First-principles data

We ran r2SCAN meta-GGA on Ba2ZnIn (I4/mmm) and found that its C33 is 37.66 GPa, its C44 is 19.30 GPa, its Poisson's ratio νH in the Hill approximation is 0.241, its vL (polycrystal) is 2.911 km/s, its polycrystalline transverse sound velocity is 1.701 km/s and its θD from the mean sound velocity is 169.0 K.
We ran HSE06 hybrid DFT on the (100) surface of ordered In0.4Ga0.6Sb (I-4m2) (d_slab = 6.7 Å) and found that its nearest-neighbor distance averaged over all atoms is 2.713 Å, its vertical distance between the film's topmost and bottommost nuclei is 5.185 Å and its shortest interatomic distance is 2.656 Å.